2H-SnS2 (ε_[1-100] = +0.5%, uniaxial) was studied in r2SCAN+D3(BJ), where its volume equals 23.0 Å³/atom.
Within DFT (r2SCAN), Sn2GeS3 in P-3m1 is found to have a volume of 22.7 Å³/atom.
Within DFT (PBEsol), GeSiC2 in P3m1 (+2% equibiaxial strain in (0001), other strain components zero) (remark: without LO-TO splitting) is found to have a highest phonon wavenumber at q = 0 (without LO–TO splitting) of 832 cm^-1.
WS3 in Pm-3m (-2.4% (111) biaxial strain) was studied in rev-vdW-DF2 (remark: without LO-TO splitting), where its highest phonon wavenumber at q = 0 (without LO–TO splitting) equals 418 cm^-1.